{"compound": "α-quartz SiO2", "system": "Pd at an interstitial site, chemical potentials referenced to the elemental phases", "method": "HSE06", "remark": "a lower state may be missing; a hybrid suits this metal reservoir poorly; not checked against measurements", "E_form at the VBM (q = -2) [eV]": 17.45}
{"compound": "reaction HfNBr* + H* → HfN* + HBr* on Hf/N-terminated HfN(100)", "method": "optB88-vdW//rev-vdW-DF2", "remark": "the same calculation in rev-vdW-DF2 missed its lab check; the program warned about an electronic state; freeing the products takes more than this barrier; only an estimate, as no saddle converged; a reactant or product has no intact minimum", "Ea relative to separately adsorbed reactants [eV]": 3.20}
{"compound": "a free-standing (001) film of 6 cation layers cut from monoclinic (P21/c) ZrO2", "system": "at +1.5% biaxial strain, bare", "method": "one-shot HSE06 on r²SCAN+rVV10 orbitals and geometries", "remark": "not checked against measurements; the k-mesh can miss a band edge", "average bulk-based EA of the two surfaces [eV]": 2.96}
{"compound": "ferroelectric LiNbO3", "space_group": "R3c", "system": "La on Nb's site, with the pure elements as reservoirs", "method": "HSE06", "remark": "a hybrid suits this metal reservoir poorly; not checked against measurements", "defect formation energy at mid-gap [eV]": 2.10, "thermodynamically stable charge state at EF = E_VBM + Eg/2 [e]": -2, "E_form at the VBM (q = +4) [eV]": -1.99, "E_form at the VBM (q = +2) [eV]": 0.50, "E_form at the VBM (q = -2) [eV]": 7.33}
{"compound": "bare W(110)", "system": "reaction Ru(dmpd)2 → C14H21Ru* + H* (by C-H scission; Ru(dmpd)2 = bis(2,4-dimethylpentadienyl)ruthenium), 1.13 nm² cell", "method": "r²SCAN+rVV10", "remark": "not checked against measurements", "energy of the adsorbed products relative to the separated reactants, with surface annealing [eV]": -6.05}
{"compound": "pristine Rh(111)", "system": "surface Rh atom (bonded to 9 Rh, and to O of the adsorbate; 0.1 Å above the adsorbate-free surface's top heavy atom; one of 2 alike) beside the adsorbed product of the step MoO2Cl2 → MoO2Cl* + Cl*, at a coverage of 1.01/nm²", "method": "r²SCAN+rVV10", "remark": "the product may have lower forms", "min. Rh-Rh bond distance [Å]": 2.65, "longest Rh–Rh bond length [Å]": 2.79, "Rh–O(ads) bond length [Å]": 2.10}
{"compound": "AlTi2C", "space_group": "P63/mmc", "system": "O trapped at a vacancy of Ti, O coordinated by 3 Ti, one Al displaced from its lattice site onto the Ti sublattice", "method": "PBEsol on rescaled r²SCAN geometries", "remark": "not checked against measurements; the lone vacancy reconstructs, with one Al atom moved from its own site to a site of Ti", "binding energy of interstitial oxygen to the vacancy excluding ZPE (positive for attraction) [eV]": 0.61, "zero-point-corrected vacancy binding energy E_bind of interstitial O (ZPE from r2SCAN, positive when binding is favorable) [eV]": 0.61}
{"compound": "HCl adsorbed on Si-terminated ZrSi2(021) (axes c < a < b)", "method": "rev-vdW-DF2", "remark": "this method missed its lab check; some starts fell apart, so it may be short-lived", "ΔE_ads (negative for stable adsorption) [eV]": -0.23}